DFT results

| crystal | symmetry | system | functional | remark | result |
|---|---|---|---|---|---|
| bare GaAs(110) | - | N atom (bonded to 3 H, and to Ga of the surface) of intact adsorbed NH3, coverage 0.74 per nm² | r2SCAN ΔSCF on r2SCAN+rVV10 geometries | not checked against measurements | N 1s binding energy shift relative to N bonded to 3 H in gas-phase NH3 -0.12 eV; initial-state N 1s chemical shift referenced to N bonded to 3 H atoms in the free NH3 molecule 2.86 eV; screening term in ΔEB(N 1s) relative to N bound to 3 H in NH3(g) -2.98 eV |
| AlN(10-10) (clean surface) | - | N atom (in C9H17N2Zr; bonded to 2 C and Zr, and to Al of the surface; one of 2 alike) of reacted ZrCp(NMe2)3 (split into C9H17N2Zr (on Al and N) and C2H6N (on Al)), coverage 0.59 per nm² | HSE06 ΔSCF on r2SCAN+rVV10 geometries | not checked against measurements; other products may be lower | N 1s core-level shift (CLS) vs. gas-phase CpZr(NMe2)3 N bonded to 2 C and Zr, mean of 3 alike atoms 0.91 eV |
| (0001) surface of β-Si3N4 with OH and NH coverages of 6.0 and 6.0 nm⁻² | - | N atom (in C11H24HfN3; bonded to 2 C and Hf; N-C 1.45 Å, N-Hf 2.12 Å) of reacted HfCp(NMe2)3 (turned into C11H24HfN3 (with H from the slab, on O)), coverage 0.67 per nm² | r2SCAN ΔSCF on r2SCAN+rVV10 geometries | not checked against measurements; the surface is metastable, as it has a lower form; other products may be lower | core-level N 1s binding-energy shift relative to N bonded to 2 C and Hf in gaseous HfCp(NMe2)3, a mean over 3 such atoms -0.38 eV; initial-state effect on the N 1s CLBE shift, referenced to N bonded to 2 C and Hf in HfCp(NMe2)3 vapor, mean over 3 such atoms 0.36 eV; screening contribution to the N 1s binding-energy shift relative to N bonded to 2 C and Hf in cyclopentadienyltris(dimethylamido)hafnium vapour, averaged over 3 such atoms -0.74 eV |
| gallium nitride (GaN) | - | F_N–Be_Ga pair, charge -1, atom: N with 1 Be at 1.75 Å and 3 Ga at 1.91 to 1.95 Å, 1.8 Å from the defect | r2SCAN ΔSCF | such values missed their lab check | N 1s core-level shift relative to the perfect crystal -0.81 eV; N 1s BE shift due to initial-state effects, relative to the perfect lattice -0.93 eV; final-state contribution to the N 1s core-level shift relative to the perfect crystal 0.12 eV |
| OH-terminated amorphous Al2O3 (7.2 OH nm⁻²) | - | N atom (bonded to 2 C and W; accepting an H bond from O) of intact adsorbed W(NtBu)2(NMe2)2, coverage 0.45 per nm² | HSE06 ΔSCF on r2SCAN+rVV10 geometries | not checked against measurements; one small patch, and a learned potential made the glass; the surface is metastable, as it has a lower form; at best metastable, as a reacted form is lower | N 1s XPS binding-energy shift relative to the N with 2 C neighbours and one W neighbour in gas-phase W(NtBu)2(NMe2)2 -0.53 eV |
| Si3N4/Si(001) interface | - | N atom (bonded to 2 Si at 1.62 to 1.68 Å with an angle of 132°; 4.0 Å from the defect's centre; 0.4 Å into the amorphous Si3N4 from the interface) at a Si vacancy (charge 0; 2.5 Å into the Si from the interface) in a stack | r2SCAN ΔSCF on HSE06 geometries | atoms' shifts narrowly missed their lab check; one small model of the interface; atoms move off their sites | N 1s core-level shift (CLS) referenced to the same atom in the defect-free cell 0.62 eV |
| bare RuAl(110) | - | N atom (bonded to 2 C and Zr, and to Ru of the surface; one of 2 alike) of intact adsorbed ZrCp(NMe2)3, coverage 1.00 per nm² | PBEsol ΔSCF on r2SCAN+rVV10 geometries | not checked against measurements | core-level N 1s binding-energy shift (relative to N bonded to 2 C and Zr in gaseous ZrCp(NMe2)3, a mean over 3 such atoms, after adding the adsorbate-free surface's work function) 0.66 eV |
| bare Ir(111) surface | - | N atom (bonded to C and Ta, and to Ir of the surface) of intact adsorbed Ta(NtBu)(NEt2)3, coverage 0.63 per nm² | PBEsol ΔSCF on r2SCAN+rVV10 geometries | not checked against measurements | core-level N 1s binding-energy shift (relative to N bonded to C and Ta in gaseous Ta(NtBu)(NEt2)3, after adding the adsorbate-free surface's work function) 0.99 eV |
| fluorinated monoclinic HfO2(-111) surface (18.3 F/nm²) | - | N atom (bonded to 2 C and Si, and to Hf of the surface; one of 2 alike) of intact adsorbed SiH(NMe2)3, coverage 0.76 per nm² | HSE06 ΔSCF on r2SCAN+rVV10 geometries | not checked against measurements; the surface is metastable, as it has a lower form; a bond of the surface opens | ΔEB(N 1s) relative to gas-phase 3DMAS (N bound to 2 C and Si) 2.95 eV |
| clean (100) facet of the cubic polymorph of TaN (distorted structure) | - | N atom (bonded to 2 C and W, and to Ta of the surface; one of 2 alike) of intact adsorbed W(NtBu)2(NMe2)2, coverage 0.65 per nm² | RPBE ΔSCF on r2SCAN+rVV10 geometries | not checked against measurements; the thin slab distorts; the surface is metastable, as it has a lower form; the slab is probably too thin, so it may be 0.4 eV off; at best metastable, as a reacted form is lower; a bond of the surface opens | core-level N 1s binding-energy shift (relative to N bonded to 2 C and W in gaseous W(NtBu)2(NMe2)2, after adding the adsorbate-free surface's work function) -1.05 eV |
| InP(110) (clean surface) | - | N atom (bonded to 2 C and Si, and to In of the surface) of intact adsorbed SiMe3(NMe2), coverage 0.68 per nm² | HSE06 ΔSCF on r2SCAN+rVV10 geometries | not checked against measurements | N 1s core-electron binding energy (CEBE) relative to that of N with 2 C and one Si as bonded neighbours in the free Me3SiNMe2 molecule 0.45 eV |
| bare Ta(110) surface | - | N atom (bonded to 5 Ta of the surface) of adsorbed atomic N, coverage 0.81 per nm² | r2SCAN ΔSCF on r2SCAN+rVV10 geometries | not checked against measurements | shift in N 1s core ionisation energy (binding energy plus adsorbate-free surface work function) relative to nitrogen attached to 3 H in NH3 gas -3.55 eV; nitrogen 1s chemical shift (initial-state part, relative to nitrogen bonded to 3 H in NH3 vapour, after adding the work function of the surface without adsorbates) 1.73 eV; final-state (FS) term of the N 1s CLS (ref. N bound to 3 H in NH3 gas, adsorbate-free surface WF added) -5.28 eV |
| N2OSi2 | Cmc2_1 | O_N–Al_Si pair, charge 0, atom: N with 2 Si at 1.69 Å and 1 Al at 1.80 Å, 1.8 Å from the defect | HSE06 ΔSCF on r2SCAN geometries | such values missed their lab check | N 1s core-level shift relative to the perfect crystal -0.75 eV |
| clean NiSi(010) (Pnma setting, b the shortest axis) | - | N atom (bonded to 2 C and Si) of intact adsorbed SiH2(NEt2)2, coverage 0.44 per nm² | r2SCAN ΔSCF on r2SCAN+rVV10 geometries | not checked against measurements; the thin slab distorts; the surface is metastable, as it has a lower form | core-level N 1s binding-energy shift (relative to N bonded to 2 C and Si in gaseous SiH2(NEt2)2, after adding the adsorbate-free surface's work function) -0.12 eV; initial-state part of the N 1s shift (relative to N bonded to 2 C and Si in gaseous SiH2(NEt2)2, after adding the adsorbate-free surface's work function) 1.67 eV; final-state (screening) part of the N 1s shift (relative to N bonded to 2 C and Si in gaseous SiH2(NEt2)2, after adding the adsorbate-free surface's work function) -1.79 eV |
| α-cristobalite SiO2(101) surface with 4.9 single silanol groups per nm² | - | N atom (in C16H41HfN4; bonded to 2 C and Hf; N-C 1.45 to 1.46 Å, N-Hf 2.03 Å; one of 2 alike) of reacted Hf(NEt2)4 (turned into C16H41HfN4 (with H from the slab, on O)), coverage 0.61 per nm² | PBEsol ΔSCF on r2SCAN+rVV10 geometries | not checked against measurements; other products may be lower | N 1s core-level shift (CLS) vs. N bonded to 2 C and Hf in gas-phase TDEAH -0.19 eV |
| Si3N4 on the polar faces of GaN | - | N atom (bonded to 4 Si at 1.77 to 1.96 Å; 3.4 Å from the defect's centre; 3.6 Å into the amorphous Si3N4 from the interface at the Ga face (0001) of GaN) at an N vacancy (charge +3; 5.3 Å into the amorphous Si3N4 from the interface at the N face (000-1) of GaN) in a stack | HSE06 ΔSCF | atoms' shifts narrowly missed their lab check; one small model of the interface; includes a wider rearrangement of the stack | N 1s core-level shift (CLS) referenced to the same atom in the defect-free cell 2.43 eV |
| h-BN | P6_3/mmc | O_N–N_B pair, at the measured lattice, charge -1, atom: N with 2 N at 1.46 to 1.47 Å, part of the defect | PBEsol ΔSCF on r2SCAN geometries | such values missed their lab check | N 1s core-level shift relative to the perfect crystal -1.86 eV |
| TiN(100) (clean surface) | - | N atom (in H3N2; bonded to 2 H and N, and to Ti of the surface) of the adsorbed product of the step N2H4 → NHNH2* + H* (N2H4 dissociates at a bond to H), coverage 0.86 per nm² | r2SCAN ΔSCF on r2SCAN+rVV10 geometries | not checked against measurements; the program warned about the relaxation's electronic state; the product may have lower forms | N 1s binding energy shift with respect to N bound to 2 H and another N in gaseous N2H4 (adsorbate-free surface's work function added) -2.44 eV; initial-state contribution to the N 1s core-level shift relative to N bonded to 2 H and N in gas-phase N2H4 (work function of the adsorbate-free surface added) 0.70 eV; screening contribution to the N 1s binding energy shift with respect to N bound to 2 H and N in gaseous N2H4 (adsorbate-free surface work function added) -3.14 eV |
| bare W(110) surface | - | N atom (in C8H24N4Ta; bonded to 2 C and Ta) of the adsorbed product of the step Ta(NMe2)5 → Ta(NMe2)4* + NMe2*, coverage 0.88 per nm² | r2SCAN ΔSCF on r2SCAN+rVV10 geometries | not checked against measurements; the product may have lower forms; the hole is probably overscreened in this small cell; a charge-transfer final state, so the main line may lie higher | core-level N 1s binding-energy shift (relative to N bonded to 2 C and Ta in gaseous Ta(NMe2)5, a mean over 5 such atoms, after adding the adsorbate-free surface's work function) 0.63 eV; final-state (screening) part of the N 1s shift (relative to N bonded to 2 C and Ta in gaseous Ta(NMe2)5, a mean over 5 such atoms, after adding the adsorbate-free surface's work function) -1.61 eV |
| Ge(100)-p(2×2) (clean, buckled dimers) | - | N atom (in C6H18HfN3; bonded to 2 C, and to Ge of the surface) of the adsorbed product of the step Hf(NMe2)3* → Hf(NMe2)2* + NMe2* (earlier: Hf(NMe2)4 dissociates at its bond to NMe2), coverage 0.78 per nm² | r2SCAN ΔSCF on r2SCAN+rVV10 geometries | not checked against measurements; the product may have lower forms | ΔEB(N 1s) vs. N bonded to 2 C and 1 Hf in Hf(NMe2)4(g) 0.18 eV; initial-state component of the N 1s XPS chemical shift with respect to N bonded to 2 C and Hf in gaseous tetrakis(dimethylamido)hafnium 2.11 eV; final-state contribution to the N 1s binding energy shift relative to N bonded to 2 C and Hf in gas-phase Hf(NMe2)4 -1.93 eV |
| Si2N2O/Si(001) interface | - | N atom (bonded to 3 Si at 1.69 to 1.83 Å; 3.5 Å from the defect's centre; 0.3 Å into the Si from the interface) at an N vacancy (charge +1; 3.2 Å into the amorphous Si2N2O from the interface) in a stack | r2SCAN ΔSCF on HSE06 geometries | atoms' shifts narrowly missed their lab check; one small model of the interface; includes this model's interface dipole | EB − ⟨EB⟩ for N 1s (average taken inside the amorphous Si2N2O without the defect) 0.63 eV |
| bare Pt(111) surface | - | N atom (in C6H18N3Si; bonded to 2 C and Si, and to Pt of the surface; one of 2 alike) of reacted SiH(NMe2)3 (split into C6H18N3Si (on Pt) and H (on Pt)), coverage 0.94 per nm² | r2SCAN ΔSCF on r2SCAN+rVV10 geometries | not checked against measurements; other products may be lower | ΔBE(N 1s) vs. N bonded to 2 C and Si in SiH(NMe2)3(g) (adsorbate-free surface work function added) 1.00 eV; initial-state part of the N 1s shift (relative to N bonded to 2 C and Si in gaseous SiH(NMe2)3, after adding the adsorbate-free surface's work function) 3.99 eV; final-state (screening) part of the N 1s shift (relative to N bonded to 2 C and Si in gaseous SiH(NMe2)3, after adding the adsorbate-free surface's work function) -2.99 eV |
| hydroxylated (0001) surface of wurtzite ZnO with 5.6 bridging OH groups per nm² | - | N atom (in C4H12GaN2; bonded to 2 C and Ga) of the adsorbed product of the step O-H* + Ga(NMe2)3 → O-Ga(NMe2)2* + HNMe2, coverage 0.92 per nm² | r2SCAN ΔSCF on r2SCAN+rVV10 geometries | not checked against measurements; the slab has an unscreened polarization field; the product may have lower forms | core-level N 1s binding-energy shift (relative to N bonded to 2 C and Ga in gaseous Ga(NMe2)3) -2.82 eV; initial-state part of the N 1s shift (relative to N bonded to 2 C and Ga in gaseous Ga(NMe2)3) -1.99 eV; final-state (screening) part of the N 1s shift (relative to N bonded to 2 C and Ga in gaseous Ga(NMe2)3) -0.83 eV |
| OH-terminated β-Ga2O3(010) with 5.8 terminal and 5.8 bridging hydroxyls per nm² | - | N atom (in C11H25HfN3; bonded to H, 2 C and Hf; donating an H bond to O) of reacted HfCp(NMe2)3 (turned into C11H25HfN3 (with H2 from the slab, on O)), coverage 0.73 per nm² | r2SCAN ΔSCF on r2SCAN+rVV10 geometries | not checked against measurements; other products may be lower | core-level N 1s binding-energy shift relative to N bonded to 2 C and Hf in gaseous HfCp(NMe2)3, a mean over 3 such atoms 2.05 eV; initial-state effect on the N 1s CLBE shift, referenced to N bonded to 2 C and Hf in HfCp(NMe2)3 vapor, mean over 3 such atoms 2.48 eV; screening contribution to the N 1s binding-energy shift relative to N bonded to 2 C and Hf in cyclopentadienyltris(dimethylamido)hafnium vapour, averaged over 3 such atoms -0.43 eV |